First-principles data

- amorphous InGaZnO4, Zn atom (bonded to 4 O; 3.97 Å from the defect) at an O vacancy with one H 2.3 Å away (charge +1; as H on metal; the missing O was bonded to 1 In, 1 Ga and 2 Zn; the metals nearest to the vacant site are Ga at 2.0 Å, Zn at 2.2 Å, Zn at 2.4 Å, In at 3.0 Å and Ga at 3.1 Å): HSE06 on r2SCAN geometries (remark: such values missed their lab check; a learned potential made the glass; the sign means little, as η is near 1) ⁶⁷Zn quadrupole coupling constant (C_Q) 18.5 MHz
- amorphous Ga-Zn oxide (Ga:Zn = 2:1), H atom (neighbours Ga at 1.56 Å (which has 3 O), Ga at 2.05 Å (3 O); nearest O at 2.45 and 2.63 Å) at an O vacancy holding one H (charge -1; as H on metal; the missing O was bonded to 3 Ga; nearest metals Ga at 1.5 Å, Ga at 1.7 Å, Ga at 2.1 Å, Zn at 3.6 Å and Ga at 3.6 Å): LAK on r2SCAN geometries (remark: such values missed their lab check, which had only other elements; a learned potential made the glass; metals trap two of the electrons) ²H C_Q 0.087 MHz, η (EFG) 0.15
- hydroxylated bixbyite In2O3(111), with 3.4 bridging OH per nm², surface In atom (bonded to 6 O; 1.7 Å below the adsorbate-free surface's top heavy atom) beside reacted acetylacetone (enol) (split into C5H7O2 (on In) and H (on O)), coverage 0.56 per nm²: HSE06 ΔSCF on r2SCAN+rVV10 geometries (remark: other products may be lower) In 3d5/2 CLS relative to the substrate component 0.29 eV
- gaseous Pt(PF3)2, name: bis(trifluorophosphine)platinum: G0W0@ωB97X-D3(BJ)//ωB97X-D3(BJ) (remark: not checked against measurements) vertical ionization energy from occupied level 1 (counted from the HOMO, degenerate levels as one) 9.2 eV, vertical ionization energy from occupied level 2 (counted from the HOMO, degenerate levels as one) 9.3 eV, vertical ionization energy from occupied level 3 (counted from the HOMO, degenerate levels as one) 9.9 eV, vertical ionization energy from occupied level 4 (counted from the HOMO, degenerate levels as one) 10.5 eV, vertical ionization energy from occupied level 5 (counted from the HOMO, degenerate levels as one) 13.1 eV, vertical ionization energy from occupied level 6 (counted from the HOMO, degenerate levels as one) 15.3 eV
- cobalt aluminide (CoAl) (Pm-3m, no. 221), Al randomly substituted for Co, defect concentration 24% on the Co sublattice, 11.8 per 100 sites overall, FM starting configuration, frozen lattice, orientationally averaged: r2SCAN + Kubo-Greenwood on PBEsol geometries (remark: functionals differ widely on it; this functional tends to overestimate metals' moments) single-spin-channel residual resistivity ρ0 (spin parallel to the initial magnetisation) 71 μΩ cm, single-spin-channel residual resistivity ρ0 (spin antiparallel to the initial magnetisation) 340 μΩ cm
- amorphous In-Ga-Zn-O (In:Ga:Zn = 2:1:3), O atom (bonded to 2 In and 2 Zn; to 1 In and 2 Zn without the defect; 2.90 Å from the defect) at interstitial H (charge -1; as H on metal; nearest metals Zn at 1.7 Å, In at 1.9 Å, Zn at 2.9 Å, Zn at 3.4 Å and Ga at 3.5 Å): r2SCAN (remark: such values missed their lab check; a learned potential made the glass; usually not the lowest form at this charge; includes a lasting rearrangement of the glass) nuclear quadrupole coupling constant C_Q of ¹⁷O 1.78 MHz, η (EFG) 0.22
- aqueous cleavage of the In-O bond of In(OH)2(H2O)-OGa(OH)2(H2O) (a cluster model of an oxide of In, Ga, Zn or Sn, such as IGZO or ITO) by oxalic acid, plus 3 explicit H2O, etchant conc. 1 M, route beginning with attachment of the incoming group to the metal: ωB97M-V/C-PCM//B3LYP-D4 (remark: this method missed its lab check; includes the metal's uptake of water; the metal may hold too few waters; forms with a further bridge, which can be much lower, were left out) G(reactant complex) − G(separated reactants) at 25 °C -71.6 kJ mol⁻¹, ΔG_TS1 referenced to the separate reactants (In–O bond making and H transfer, T = 25 °C) 11.7 kJ mol⁻¹, ΔG(INT1) at 25 °C relative to separated reactants (scissile bond intact, incoming non-water ligand coordinated to the metal) -91.3 kJ mol⁻¹, G(TS2) − ΣG(isolated reactants) for the In–O bond-forming step at 25 °C -56.4 kJ mol⁻¹, free energy of the third transition state (In-O bond breaking) with respect to the isolated reactants at 25 °C -68.0 kJ mol⁻¹
- gallium zinc oxide (amorphous, 1 Ga per 1 Zn), O atom (bonded to 2 Ga and 1 Zn at 1.83 to 1.98 Å), pristine, quenched model 5: LAK on r2SCAN geometries (remark: such values missed their lab check; a learned potential made the glass) nuclear quadrupole coupling constant C_Q of ¹⁷O 4.93 MHz
- reaction of TiBr3F with HF to form TiBr2F2 and HBr in the gas phase: transition-state theory with Eckart tunneling on PW6B95-D3(BJ)//ωB97X-D3(BJ) (remark: the same calculation in ωB97M-V missed its lab check on rates) decadic logarithm of the reaction rate constant in cm³ per molecule per second at 100 °C in the high-pressure limit -18.0, decadic logarithm of the reaction rate constant in cm³ per molecule per second at 200 °C in the high-pressure limit -17.0, decadic logarithm of the reaction rate constant in cm³ per molecule per second at 300 °C in the high-pressure limit -16.3, decadic logarithm of the reaction rate constant in cm³ per molecule per second at 400 °C in the high-pressure limit -15.8
- HF-containing peracetic acid (aq) oxidation of the Si-Ge bond of SiH2(OH)-GeH3 (SiGe cluster model), 3 extra waters included explicitly, relative to the preassociated etchant at 1 M, multistep oxidation path: LC-ωPBE-D3(BJ)/SMD//B3LYP-D4 (remark: this method missed its lab check) product-complex free energy at 25 °C, referenced to the free reactants -445.5 kJ mol⁻¹
- MgCl2(10-14) surface, ligand transfer Cl* + Zn(C2H5)2 → C2H5* + ZnCl(C2H5), which hands C2H5 to a top Mg atom (originally bonded to 5 Cl), cell area 1.56 nm²: RPBE//r2SCAN+rVV10 (remark: not checked against measurements; the product has a lower form) energy of reaction between the separated reactants and the separated products 1.64 eV, E_des of the gaseous product -0.05 eV
- reaction Hf(NH2)CpCl2* → HfCpCl2* + NH2* on Hf/N-terminated HfN(100): harmonic transition-state theory on optB88-vdW//rev-vdW-DF2 (remark: the same calculation in rev-vdW-DF2 missed its lab check on barriers) decadic logarithm of the forward rate coefficient in s⁻¹ at 200 °C 4.1, decadic logarithm of the forward rate coefficient in s⁻¹ at 300 °C 5.7, decadic logarithm of the forward rate coefficient in s⁻¹ at 400 °C 6.8, base-10 logarithm of the per-site reverse rate constant in s⁻¹ at 300 °C and unit coverages 10.5
- Ta2O5 in the amorphous state, reaction Ta-O + H2S → Ta-SH + H-O of one molecule with one Ta-O bond, for cleavage of one 2.01 Å bond selected for a low transition-state energy, where the attacked Ta has 5 O neighbors and the departing O has 3 Ta neighbors, with angles of 100° and 141° to the bond at that O: transition-state theory on r2SCAN+rVV10 (remark: not checked against measurements; a learned potential made the glass; may be several orders of magnitude too high; the search is unsure in glasses with a metal; rough, as the saddle's unstable mode wasn't resolved; the attacked bond doesn't fully break; the product is barely a minimum; no tunnelling or back reaction) log₁₀ of the elementary-step rate constant in s⁻¹ once the molecule has reached the bond, at 25 °C 0.6, log10 of the reaction rate per bond in s⁻¹ at 25 °C, in equilibrium with the gas at 1 bar -8.3
- amorphous In-Ga-Zn-O (In:Ga:Zn = 10:1:1), In atom (with a share of the trapped electrons; neighbours O at 2.06, 2.14, 2.15 and 2.45 Å; nearest metal In at 2.85 Å; 2.05 Å from the defect) at an O vacancy (charge 0; the missing O was bonded to 3 In and 1 Zn; nearest metals In at 2.1 Å, In at 2.1 Å, Zn at 2.6 Å, In at 2.9 Å and Zn at 3.7 Å): HSE06 on r2SCAN geometries (remark: such values missed their lab check, which had only other elements; a learned potential made the glass; the sign means little, as η is near 1) ¹¹⁵In quadrupolar coupling constant C_Q 176 MHz, η (EFG) 0.89
- HfO2 (Pbcn, SG 60) with yttrium at 6.25% of cation sites, charge neutrality being kept by oxygen vacancies at 1.56% of oxygen sites, epitaxially strained to the (001) plane of the polar phase at -3% biaxial strain, in its own lowest-energy orientation, single Hf30Y2O63 SQS: HSE06 on r2SCAN+rVV10 geometries (remark: not checked against measurements) HOMO energy relative to the polar Pca2_1 film, anion-aligned -0.35 eV, CBM relative to the polar Pca21 film's CBM, anion-aligned -0.36 eV
- amorphous In-Ga-Zn-O (In:Ga:Zn = 3:1:1), O atom (bonded to 2 In and 1 Ga; 3.32 Å from the defect) at an O vacancy (charge 0; the missing O was bonded to 3 In and 1 Zn; nearest metals In at 2.0 Å, In at 2.1 Å, Zn at 2.5 Å, In at 2.7 Å and Zn at 2.9 Å): r2SCAN (remark: such values missed their lab check; a learned potential made the glass; it may ionize in a larger cell) nuclear quadrupole coupling constant C_Q of ¹⁷O 5.40 MHz, η (EFG) 0.37